Sr₃Zn₃Ga₂ [Cmcm, No. 63]
functional: r2SCAN meta-GGA
colour CIELAB (L*): 80
colour CIELAB (a*): -1
colour CIELAB (b*): 6
colour CIELAB (C*): 6

CaLa₂Zn [P4/mmm, No. 123]
functional: r2SCAN meta-GGA
colour CIELAB (L*): 83
colour CIELAB (a*): 1
colour CIELAB (b*): 1
colour CIELAB (C*): 2